First-principles data

* BaRhGeH (#129): r²SCAN, from the Fermi surface mean plasma frequency 1.89 eV
* bixbyite Lu2O3: DFT-r2SCAN density 9.51 g/cm³, energy above competing phases -601 meV/atom, cohesive energy 7.30 eV/atom [experiment: density 9.426 g/cm³ (bixbyite)]
* BeGe4Te5 (#156): r²SCAN+rVV10 net magnetic moment 0.00 μB per atom
* YWB4 (#55): r²SCAN+rVV10 net magnetic moment 0.00 μB per atom
* Pt2GaAl2Ge (#62): DFT-r2SCAN volume 17.2 Å³ per atom
* ScSe (#194): DFT-PBEsol density 5.23 g/cm³, energy above competing phases 25 meV/atom, states at Fermi level 0.63 per eV per atom
* InSBr (#59): HSE06+D3 (remark: relaxed again to a c axis 16% shorter than its try's) highest vibration at Γ, without the longitudinal shift, in HSE06 340 cm⁻¹, share of the strongest infrared line in the strength of all, in HSE06 50 %, strength of the strongest infrared line in HSE06 481 km/mol per formula unit, strength per volume of all the infrared lines in HSE06 12.84 km/mol per Å³, frequency of the strongest infrared line in HSE06 191 cm⁻¹
* Sc3Zr4Tc16Al (#156), spin-orbit: if heavy: DFT-r2SCAN logarithmic mean energy of the phonons that couple in r2SCAN, with any correction for spin-orbit coupling 15.4 meV, London penetration depth without defects in r2SCAN, with any correction for spin-orbit coupling 89 nm, coherence length without defects in r2SCAN, with any correction for spin-orbit coupling 10 nm, spread of the superconducting gap over the Fermi surface in r2SCAN, with any correction for spin-orbit coupling 24 %, product of λ and the phonons' mean square energy in r2SCAN, with any correction for spin-orbit coupling 380 meV²
* NbF4 (#139): DFT-HSE06 computed band gap 2.55 eV
* Cs4Pd (#139): r²SCAN+rVV10 spin polarisation of the current, negative for the minority spin 0.00 %, root-mean-square Fermi velocity 3.04 10⁵ m/s, lowest plasma frequency of any direction 1.43 eV, resistivity times mean free path 66.3 10⁻¹⁶ Ω m², resistivity times mean free path, along the best axis 51.8 10⁻¹⁶ Ω m², resistivity times mean free path, along the worst axis 77.0 10⁻¹⁶ Ω m²
* CF4 (#217): the Bethe-Salpeter equation for an X-ray absorption spectrum (on r²SCAN's bands) cross-section at the first peak of the C K edge by the Bethe-Salpeter equation 35.8 Mb
* Sb2TeS2 (#62): r²SCAN+rVV10 bulk modulus 19 GPa